DFT results

compound	symmetry	system	functional	remark	result	experiment
trigonal BaAg2S2	P-3m1, no. 164	-	r²SCAN+rVV10	-	computed VBM–CBM gap 1.35 eV	-
CuZn2Te3	Cmc21	(130) surface	PBE	-	vacuum work function 5.25 eV	-
sinhalite (MgAlBO4)	-	-	r2SCAN	-	calculated density 3.47 g/cc; ΔE vs. competing phases -8 meV/atom; cohesive energy of the solid 6.28 eV atom⁻¹	density = 3.48 g/cm³ (sinhalite, single crystal, natural gem, some iron)
Sb in Cu at 200 °C and +0.4 GPa	-	-	LDA	positive pressure is hydrostatic tension	solute–vacancy binding energy 0.594 eV; solute–vacancy exchange migration energy Em 0.489 eV; diffusion activation energy Q_solute 1.64 eV; decimal logarithm of the solute diffusion coefficient in square centimetres per second -19.53	-